{"compound": "Cu3POSe3", "space_group": "Cm", "system": "Ge substitutional on Se", "method": "r2SCAN, against HSE06's band edges", "acceptor ionisation energy (E_A − E_V) [eV]": 0.11, "ionization energy of the deepest defect level, measured from the nearer band edge [eV]": 0.41}